Relaxed structures from a DFT study of CH3CHOH adsorbed on Ru(0001) precovered with 11.8 F per nm²

They can include metastable forms and reference structures, such as a clean host or a free molecule. Learned potentials proposed many of the starting structures, and made any amorphous part.

A slab (C2F12H5ORu64), relaxed in rev-vdW-DF2 with the first 32 atoms held:
84
Lattice="10.8425 0 0 -5.4212 9.3898 0 0 0 25" pbc="T T F"
Ru 0 1.565 6
Ru 2.711 1.565 6
Ru 5.421 1.565 6
Ru 8.132 1.565 6
Ru -1.355 3.912 6
Ru 1.355 3.912 6
Ru 4.066 3.912 6
Ru 6.777 3.912 6
Ru -2.711 6.26 6
Ru 0 6.26 6
Ru 2.711 6.26 6
Ru 5.421 6.26 6
Ru -4.066 8.607 6
Ru -1.355 8.607 6
Ru 1.355 8.607 6
Ru 4.066 8.607 6
Ru 1.355 0.783 8.138
Ru 4.066 0.783 8.138
Ru 6.777 0.783 8.138
Ru 9.487 0.783 8.138
Ru 0 3.13 8.138
Ru 2.711 3.13 8.138
Ru 5.421 3.13 8.138
Ru 8.132 3.13 8.138
Ru -1.355 5.477 8.138
Ru 1.355 5.477 8.138
Ru 4.066 5.477 8.138
Ru 6.777 5.477 8.138
Ru -2.711 7.825 8.138
Ru 0 7.825 8.138
Ru 2.711 7.825 8.138
Ru 5.421 7.825 8.138
Ru 0.007 1.566 10.274
Ru 2.712 1.565 10.273
Ru 5.429 1.567 10.279
Ru 8.128 1.565 10.281
Ru -1.355 3.911 10.28
Ru 1.359 3.907 10.27
Ru 4.07 3.912 10.284
Ru 6.777 3.905 10.28
Ru -2.706 6.262 10.278
Ru 0.001 6.261 10.278
Ru 2.716 6.265 10.28
Ru 5.42 6.261 10.28
Ru -4.065 8.605 10.283
Ru -1.354 8.599 10.278
Ru 1.358 8.605 10.29
Ru 4.065 8.598 10.282
Ru 1.358 0.773 12.305
Ru 4.063 0.782 12.329
Ru 6.776 0.788 12.325
Ru 9.493 0.784 12.328
Ru -0.003 3.132 12.303
Ru 2.712 3.128 12.307
Ru 5.432 3.12 12.344
Ru 8.139 3.131 12.322
Ru -1.354 5.471 12.317
Ru 1.354 5.462 12.33
Ru 4.065 5.478 12.325
Ru 6.78 5.475 12.33
Ru -2.701 7.821 12.34
Ru -0.006 7.819 12.326
Ru 2.729 7.812 12.349
Ru 5.422 7.826 12.325
F 6.768 2.351 13.937
F 4.087 3.91 13.934
F -1.367 7.042 13.932
F 4.051 7.057 13.943
F -4.085 8.62 13.941
F 1.392 8.586 13.918
F 1.402 2.375 13.97
F -1.335 3.85 13.974
F 4.041 0.793 14.246
F 6.789 5.473 14.242
F 1.338 5.392 14.259
F 9.432 0.774 14.355
H -0.549 0.99 15.413
H -0.193 3.15 15.562
O 0.194 1.234 16.131
C 0.465 2.466 16.119
H 2.203 3.602 16.189
C 1.591 2.997 16.882
H 2.185 2.21 17.355
H 1.206 3.717 17.625

A slab (C2F12H5ORu64), relaxed in rev-vdW-DF2 with the first 32 atoms held:
84
Lattice="10.8425 0 0 -5.4212 9.3898 0 0 0 25" pbc="T T F"
Ru 0 1.565 6
Ru 2.711 1.565 6
Ru 5.421 1.565 6
Ru 8.132 1.565 6
Ru -1.355 3.912 6
Ru 1.355 3.912 6
Ru 4.066 3.912 6
Ru 6.777 3.912 6
Ru -2.711 6.26 6
Ru 0 6.26 6
Ru 2.711 6.26 6
Ru 5.421 6.26 6
Ru -4.066 8.607 6
Ru -1.355 8.607 6
Ru 1.355 8.607 6
Ru 4.066 8.607 6
Ru 1.355 0.783 8.138
Ru 4.066 0.783 8.138
Ru 6.777 0.783 8.138
Ru 9.487 0.783 8.138
Ru 0 3.13 8.138
Ru 2.711 3.13 8.138
Ru 5.421 3.13 8.138
Ru 8.132 3.13 8.138
Ru -1.355 5.477 8.138
Ru 1.355 5.477 8.138
Ru 4.066 5.477 8.138
Ru 6.777 5.477 8.138
Ru -2.711 7.825 8.138
Ru 0 7.825 8.138
Ru 2.711 7.825 8.138
Ru 5.421 7.825 8.138
Ru -0.003 1.57 10.257
Ru 2.702 1.572 10.278
Ru 5.422 1.562 10.293
Ru 8.131 1.565 10.296
Ru -1.338 3.907 10.309
Ru 1.34 3.892 10.293
Ru 4.074 3.913 10.271
Ru 6.774 3.917 10.286
Ru -2.704 6.256 10.268
Ru 0.006 6.266 10.273
Ru 2.707 6.267 10.271
Ru 5.425 6.257 10.277
Ru -4.066 8.626 10.262
Ru -1.33 8.622 10.277
Ru 1.358 8.614 10.301
Ru 4.055 8.597 10.287
Ru 6.775 0.792 12.346
Ru 9.533 0.782 12.294
Ru 2.757 3.139 12.315
Ru 5.435 3.132 12.336
Ru 8.134 3.15 12.324
Ru 1.364 5.447 12.311
Ru -1.345 5.527 12.331
Ru 4.067 5.528 12.322
Ru 6.782 5.503 12.324
Ru -2.75 7.819 12.27
Ru 5.456 7.859 12.295
Ru 1.388 0.808 12.354
Ru 4.009 0.773 12.368
Ru -0.033 7.782 12.365
Ru 2.734 7.804 12.393
Ru 0.028 3.178 12.529
F 6.611 2.33 13.942
F 9.478 2.296 13.917
F -2.64 4.699 13.931
F 5.38 4.732 13.893
F 2.555 9.216 13.944
F -0.113 9.357 13.903
F 5.4 9.356 13.928
F 2.667 0.651 14.03
F 3.537 6.696 14.029
F -0.82 6.754 14.028
F -3.849 7.176 13.951
F 3.151 3.346 14.255
O 1.379 5.096 14.434
C 0.387 4.084 14.55
H 2.259 4.629 14.605
H -0.572 4.585 14.722
H 1.48 2.332 15.323
C 0.689 3.04 15.595
H -0.224 2.491 15.842
H 1.023 3.58 16.501
